Computed values

N–O bond cleavage in adsorbed NO, leaving N* and O*, on tetragonal MoSi$_{2}$(112) with Si termination | rev-vdW-DF2 (remark: the surface itself rearranges) | nitrogen-oxygen distance in the activated complex (bond being broken) 1.78 angstrom | rigid-slab imaginary frequency at the first-order saddle point, given as a positive number 394 cm⁻¹ | net Bader charge of the adsorbate at the transition state -2.56 e | zero-point energy correction to the forward activation energy -0.04 eV
NO(a) → N(a) + O(a) dissociation step on the Mo(111) facet | rev-vdW-DF2 | nitrogen-oxygen distance in the activated complex (bond being broken) 1.64 angstrom | rigid-slab imaginary frequency at the first-order saddle point, given as a positive number 464 cm⁻¹ | net Bader charge of the adsorbate at the transition state -1.57 e | zero-point energy correction to the forward activation energy -0.03 eV
NO* dissociation to N* + O* over the Si-terminated C54-TiSi$_{2}$(111) slab | rev-vdW-DF2 | nitrogen-oxygen distance in the activated complex (bond being broken) 1.66 angstrom | rigid-slab imaginary frequency at the first-order saddle point, given as a positive number 420 cm⁻¹ | net Bader charge of the adsorbate at the transition state -2.27 e | zero-point energy correction to the forward activation energy -0.04 eV
reaction NO* → N* + O* on Mo/N-terminated β-Mo2N(001) | rev-vdW-DF2 | nitrogen-oxygen distance in the activated complex (bond being broken) 1.79 angstrom | rigid-slab imaginary frequency at the first-order saddle point, given as a positive number 427 cm⁻¹ | net Bader charge of the adsorbate at the transition state -1.52 e | zero-point energy correction to the forward activation energy -0.05 eV